Computed values

Pd$_5$AuSn$_2$ [Amm2] | revTPSS | calculated band gap 0.00 eV
W$_2$C (tungsten semicarbide) [Pnnm] | PW91 (remark: doubtful: it includes the strain energy of another functional's geometry) | energy relative to the P-31m structure -9.56 meV/atom